First-principles data

RPBE//rev-vdW-DF2 gives dissociation of adsorbed cyclo[CCH(O)CHCHCHCH] into cyclo[CCCH(O)CHCHCH]* and H* on Ru(10-11) (remark: not checked against measurements) a ΔE_rxn (species adsorbed separately) of 0.00 eV.
RPBE//rev-vdW-DF2 predicts that the bond scission of adsorbed SiHF2 that gives SiF2* and H* on molybdenum (110) (remark: not checked against measurements) has a ΔE_rxn (species adsorbed separately) of -0.09 eV.
rev-vdW-DF2 predicts that C2H6_ad → 2 CH3_ad on Rh(211) (remark: not checked against measurements) has a ΔE_rxn (species adsorbed separately) of -0.26 eV.
r2SCAN+rVV10 gives the reaction O-H* + SiH2(NEt2)2 → O-SiH2(NEt2)* + HNEt2 (first ligand exchange) on amorphous SiO2 with 4.1 OH/nm² (1.45 nm² supercell) (remark: not checked against measurements; one patch of a glass that a learned potential made; the by-product is still bonded) an energy of reaction from isolated reactants to adsorbed products, before any product desorbs of -1.19 eV and a ΔE_des of the gaseous product of 0.02 eV.